Formula; Space group; System; Functional; Remark; Bulk elastic modulus [GPa]
CoIr3; Pm-3m; -; r2SCAN meta-GGA; -; 350
BaCdBiCl; P4/nmm; -; GGA-PBEsol; -; 33
NiAu8; I4/mmm; -; EAM (force field); -; 168
SrCaRu2O6; C2/m; -; SevenNet-0 (machine-learned potential); -; 137
CoSn; Pm-3m; on the lattice of CoAl; GGA-PBEsol; -; 491
CsTaN2O8; C2/m; -; SevenNet-l3i5+D3(BJ) (machine-learned potential); -; 50
BaZrSn2O7; C2; -; SevenNet-0 (machine-learned potential); -; 70
Ti2PdRh5; I4/mmm; -; PET-OMAD-S (machine-learned potential); -; 234
Nb2W4C3N3; P3m1; -; GGA-PBEsol; -; 370
Zn2ScPd3; P4/mmm; -; BEEF-vdW; -; 113
Ti5Al2CN2; R-3m; -; MACE-MPA-0 (machine-learned potential); -; 163
CdInSbTe; R3m; -; GGA-PBEsol; -; 42
InGa3P3Sb; P3m1; keeping the InGa3As3Sb lattice; PET-OMAD-S (machine-learned potential); -; 43
AlPSe; P21/m; -; rev-vdW-DF2; -; 22
SiSeO; P31; -; GGA-PBEsol; -; 42
NOBr; Pnma; -; rVV10; -; 14
CsCdInCl6; P312; -; optPBE-vdW; -; 18
Ni3Mn3Ga2; Pmmm; -; r2SCAN meta-GGA; "not the ground state; doubtful"; 142
TiMo4Ge3; I4/mmm; keeping the TiRu4Ge3 lattice; r2SCAN meta-GGA; -; 300
Co3Si; Cmcm; -; r2SCAN meta-GGA; -; 229
Fe3TlCd2; P4/mmm; -; GGA-PBEsol; -; 108
PtCo5; P-62m; -; PET-OMat-S (machine-learned potential); -; 149
TiFe2In; P4/mmm; -; r2SCAN meta-GGA; doubtful; 104
LiAg3; Pm-3m; -; r2SCAN meta-GGA; -; 76